First-principles data

According to B3LYP-D4/C-PCM with no outer waters, [In(NO3)2(H2O)4]⁺(aq) (octahedral, singlet, ligand bound by 2 O; ligand, in any protonation state: nitrate) has a shortest In–O(ligand) bond length of 2.183 angstrom, a longest bond length from In to the ligand's O of 2.191 Å, a d_min(In–OH2) of 2.205 angstrom and a length of the longest indium–water bond of 2.211 angstrom.